Simulation summary

When Ag2CuPSe4 in I-4, #82 is calculated with PET-MAD-S 1.6 (machine-learned potential) (remark: without LO-TO splitting), the highest Γ-point phonon frequency is 355 cm^-1. We ran DFT-r2SCAN on BNbO4 in F-43m, #216 (remark: without LO-TO splitting) and found that its highest Γ-point phonon frequency is 1135 cm^-1. When In3Ga3P5As in P3m1 is calculated with DFT-PBEsol, the bulk modulus is 71 GPa. When Si3CGe2 in I-4m2 (-3.6% uniaxial strain along [110]) is calculated with GFN1-xTB (tight binding), the electronic DOS in a window of about ±0.2 eV centered on the Fermi energy is 0.074 states/eV per atom, the strain-induced change in total energy is 7.691 meV/atom and the applied uniaxial stress (σ > 0 for tension) is -3.493 GPa.